Computed values

Al$_2$Ir$_2$MnNiV$_2$ [P-4m2] by r2SCAN meta-GGA => V/N 13.2 Å³ per atom
Sc5TiRu6 [Cmmm] by r2SCAN meta-GGA => V/N 15.9 Å³ per atom
W2RhPt [Cmmm] by r2SCAN meta-GGA => V/N 14.9 Å³ per atom
Au$_2$Bi$_2$Ge [P-1] by r2SCAN meta-GGA => V/N 24.5 Å³ per atom
As$_2$CaCrCu [I-4m2] by r2SCAN meta-GGA => V/N 19.1 Å³ per atom
NSc$_2$Si$_2$Y$_2$ [I4/mmm] by r2SCAN meta-GGA => V/N 19.8 Å³ per atom
NiRh$_2$Zn [I-4m2] by r2SCAN meta-GGA => V/N 12.8 Å³ per atom
RbPdAlF6 [Pnma] by r2SCAN meta-GGA => V/N 14.4 Å³ per atom
AuCuMgO$_4$ [Imma] by r2SCAN meta-GGA => V/N 13.3 Å³ per atom
Ag$_3$GaGe$_4$Sr$_2$ [P-4m2] by r2SCAN meta-GGA => V/N 21.5 Å³ per atom
IMgSbSr [R-3m] by r2SCAN+rVV10 => V/N 35.7 Å³ per atom
Sr2Ni3Si2 [Pmma] by r2SCAN meta-GGA => V/N 19.0 Å³ per atom
BrClNi [Pmn2$_1$] by r2SCAN+U+rVV10 => V/N 21.9 Å³ per atom
As$_3$Ca$_2$Rh$_7$Sc [I-4m2] by r2SCAN meta-GGA => V/N 17.3 Å³ per atom
Al$_{12}$GeZn$_3$ [P4/mmm] by r2SCAN meta-GGA => V/N 15.8 Å³ per atom
As$_4$AtFrO$_6$ [P6/mmm] by r2SCAN+rVV10 => V/N 20.3 Å³ per atom